Simulation summary

[PBEsol+DMFT] tetragonal nickel(II) oxide in P42/mmc: maximum long-time d-shell magnetic moment in the paramagnetic phase = 1.803 μ_B, largest instantaneous d-electron local moment = 1.859 μ_B
[PBEsol+DMFT] tetragonal MgScTi in P4/nmm, constrained to the MgScZr lattice: maximum long-time d-shell magnetic moment in the paramagnetic phase = 0.367 μ_B, largest instantaneous d-electron local moment = 1.729 μ_B, m*/m_band = 1.186
[PBEsol+DMFT] hexagonal BaPdO3 in P63mc: maximum long-time d-shell magnetic moment in the paramagnetic phase = 0.000 μ_B, largest instantaneous d-electron local moment = 1.105 μ_B
[PBEsol+DMFT] tetragonal Pt2Rh3Al5 in P4/mmm: maximum long-time d-shell magnetic moment in the paramagnetic phase = 0.083 μ_B, largest instantaneous d-electron local moment = 1.115 μ_B, m*/m_band = 1.072
[PBEsol+DMFT] tetragonal TiCu4 in I4/m: maximum long-time d-shell magnetic moment in the paramagnetic phase = 0.230 μ_B, largest instantaneous d-electron local moment = 1.687 μ_B, m*/m_band = 1.189
[PBEsol+DMFT] rhombohedral KCu4P3 in R-3m: maximum long-time d-shell magnetic moment in the paramagnetic phase = 0.010 μ_B, largest instantaneous d-electron local moment = 0.437 μ_B, m*/m_band = 1.003
[PBEsol+DMFT] trigonal Co5Pd in P-3m1: maximum long-time d-shell magnetic moment in the paramagnetic phase = 1.156 μ_B, largest instantaneous d-electron local moment = 1.741 μ_B, m*/m_band = 2.736
[PBEsol+DMFT] trigonal RbMoSeO6 in P312, +1% [11-20] uniaxial strain: maximum long-time d-shell magnetic moment in the paramagnetic phase = 0.216 μ_B, largest instantaneous d-electron local moment = 1.581 μ_B, m*/m_band = 1.223
[PBEsol+DMFT] rhombohedral WVTe4 in R3m, constrained to the WMoTe4 lattice: maximum long-time d-shell magnetic moment in the paramagnetic phase = 0.762 μ_B, largest instantaneous d-electron local moment = 2.006 μ_B, m*/m_band = 1.711
[PBEsol+DMFT] cubic Mn2CoAl in F-43m: maximum long-time d-shell magnetic moment in the paramagnetic phase = 3.163 μ_B, largest instantaneous d-electron local moment = 3.418 μ_B
[PBEsol+DMFT] tetragonal CaRh2GaSi in I4mm, P = 10 GPa: maximum long-time d-shell magnetic moment in the paramagnetic phase = 0.013 μ_B, largest instantaneous d-electron local moment = 1.124 μ_B, m*/m_band = 1.036
[PBEsol+DMFT] tetragonal VOsPt2 in P4/mmm: maximum long-time d-shell magnetic moment in the paramagnetic phase = 0.410 μ_B, largest instantaneous d-electron local moment = 1.868 μ_B, m*/m_band = 1.256
[PBEsol+DMFT] tetragonal HfAl2Mn3 in P4/mmm, applied [100]–[001] shear of +3.6%: maximum long-time d-shell magnetic moment in the paramagnetic phase = 2.826 μ_B, largest instantaneous d-electron local moment = 3.137 μ_B
[PBEsol+DMFT] tetragonal HfNbO4 in I-4m2, P = 8 GPa: maximum long-time d-shell magnetic moment in the paramagnetic phase = 0.566 μ_B, largest instantaneous d-electron local moment = 1.484 μ_B, m*/m_band = 1.680
[PBEsol+DMFT] orthorhombic WMoIrCo in Pmmm: maximum long-time d-shell magnetic moment in the paramagnetic phase = 0.151 μ_B, largest instantaneous d-electron local moment = 1.736 μ_B, m*/m_band = 1.201
[PBEsol+DMFT] rhombohedral SrAgNiZn in R3m: maximum long-time d-shell magnetic moment in the paramagnetic phase = 0.108 μ_B, largest instantaneous d-electron local moment = 0.910 μ_B, m*/m_band = 1.258
[PBEsol+DMFT] tetragonal MnCuZn6 in P4/mmm, under biaxial strain of -1% in the (001) plane: maximum long-time d-shell magnetic moment in the paramagnetic phase = 2.789 μ_B, largest instantaneous d-electron local moment = 3.048 μ_B
[PBEsol+DMFT] rhombohedral Zr2VFe3 in R-3m, P = 16 GPa: maximum long-time d-shell magnetic moment in the paramagnetic phase = 0.538 μ_B, largest instantaneous d-electron local moment = 1.872 μ_B, m*/m_band = 1.601
[PBEsol+DMFT] infinite-layer SrCuO2 in P4/mmm, +4.5% shear strain between [110] and [001]: maximum long-time d-shell magnetic moment in the paramagnetic phase = 0.161 μ_B, largest instantaneous d-electron local moment = 0.748 μ_B, m*/m_band = 1.575
[PBEsol+DMFT] rhombohedral molybdenum disulphide in R3m, constrained to the MoSe2 lattice: maximum long-time d-shell magnetic moment in the paramagnetic phase = 0.000 μ_B, largest instantaneous d-electron local moment = 1.745 μ_B
[PBEsol+DMFT] PdRuF6 in R-3, -1% biaxial strain in the (0001) plane: maximum long-time d-shell magnetic moment in the paramagnetic phase = 1.873 μ_B, largest instantaneous d-electron local moment = 2.083 μ_B
[PBEsol+DMFT] orthorhombic Sc2NiSb in Amm2: maximum long-time d-shell magnetic moment in the paramagnetic phase = 0.052 μ_B, largest instantaneous d-electron local moment = 1.010 μ_B, m*/m_band = 1.079
[PBEsol+DMFT] orthorhombic MnPt5 in Cmmm: maximum long-time d-shell magnetic moment in the paramagnetic phase = 3.980 μ_B, largest instantaneous d-electron local moment = 4.082 μ_B
[PBEsol+DMFT] cubic nickel disilicide in Fm-3m, under biaxial strain of -2.25% in the (110) plane: maximum long-time d-shell magnetic moment in the paramagnetic phase = 0.028 μ_B, largest instantaneous d-electron local moment = 0.970 μ_B, m*/m_band = 1.057
[PBEsol+DMFT] orthorhombic iron(II) oxide in Cmc21, constrained to the MnO lattice: maximum long-time d-shell magnetic moment in the paramagnetic phase = 3.817 μ_B, largest instantaneous d-electron local moment = 3.841 μ_B
[PBEsol+DMFT] tetragonal Sc2VAlN in P4/mmm: maximum long-time d-shell magnetic moment in the paramagnetic phase = 1.025 μ_B, largest instantaneous d-electron local moment = 2.082 μ_B, m*/m_band = 2.080
[PBEsol+DMFT] hexagonal molybdenum dinitride in P-6m2, under biaxial strain of -1% in the (0001) plane: maximum long-time d-shell magnetic moment in the paramagnetic phase = 0.000 μ_B, largest instantaneous d-electron local moment = 1.660 μ_B
[PBEsol+DMFT] Ca2RuPt3 in R-3m: maximum long-time d-shell magnetic moment in the paramagnetic phase = 0.385 μ_B, largest instantaneous d-electron local moment = 1.510 μ_B, m*/m_band = 1.280
[PBEsol+DMFT] tetragonal Ta2W2Nb in I4mm: maximum long-time d-shell magnetic moment in the paramagnetic phase = 0.024 μ_B, largest instantaneous d-electron local moment = 1.717 μ_B, m*/m_band = 1.020
[PBEsol+DMFT] tetragonal Fe3SnAl2 in P4/mmm: maximum long-time d-shell magnetic moment in the paramagnetic phase = 0.677 μ_B, largest instantaneous d-electron local moment = 1.757 μ_B, m*/m_band = 1.688
[PBEsol+DMFT] tetragonal BaFeRhP2 in I-4m2, +0.5% [001] uniaxial strain: maximum long-time d-shell magnetic moment in the paramagnetic phase = 0.202 μ_B, largest instantaneous d-electron local moment = 1.751 μ_B, m*/m_band = 1.214
[PBEsol+DMFT] MgTiIrAl in F-43m, +0.8% biaxial strain in the (001) plane: maximum long-time d-shell magnetic moment in the paramagnetic phase = 0.000 μ_B, largest instantaneous d-electron local moment = 1.637 μ_B